DFT results

Task: estimate the SevenNet-0 (machine-learned potential) result for Tl2Cu2SnSe4 in C2/m.
Answer: incompressibility 23 GPa

Task: estimate the PBEsol result for Mg2GeO4 in P-3m1, #164.
Answer: incompressibility 115 GPa
Measurements on Mg2GeO4 (phase not stated) find a bulk modulus of 179 GPa.

Q: What does MACE-MPA-0 (machine-learned potential) give for PbGeSO6 in P312, #149?
A: The incompressibility is 117 GPa.

Task: estimate the PBEsol result for NbAg in P4/nmm, #129.
Answer: incompressibility 151 GPa

Q: What does MACE-MPA-0 (machine-learned potential) give for CrPt4Ag3 in I4/mmm, #139?
A: The incompressibility is 149 GPa.

Task: estimate the LDA result for LiTaRuSi in F-43m, #216.
Answer: incompressibility 210 GPa

Q: What does PET-OMat-S (machine-learned potential) give for ScCrC2 in P4/nmm, #129?
A: The incompressibility is 196 GPa.

Q: What does r2SCAN give for Y2Ge3Si2 in C2/m, #12?
A: The incompressibility is 70 GPa.

Q: What does EAM (force field) give for WMoCo in P3m1?
A: The incompressibility is 144 GPa.

Task: estimate the PET-OMAD-S (machine-learned potential) result for Zr3TiC2Sn2 in P3m1.
Answer: incompressibility 125 GPa

Task: estimate the PBEsol result for Zr5C4O in Immm, #71.
Answer: incompressibility 230 GPa

Task: estimate the PET-OMAD-S (machine-learned potential) result for Cd5S2Se2Te in C2/m, #12.
Answer: incompressibility 62 GPa

Q: What does rVV10 give for NbTeSe in P-3m1, #164?
A: The incompressibility is 39 GPa.

Q: What does MACE-MPA-0 (machine-learned potential) give for Ti2Co7 in C2/m?
A: The incompressibility is 209 GPa.

Task: estimate the PET-OMat-S (machine-learned potential) result for InFeIr2 in Fm-3m.
Answer: incompressibility 203 GPa

Task: estimate the rVV10 result for IrI3 in C2/m, #12.
Answer: incompressibility 25 GPa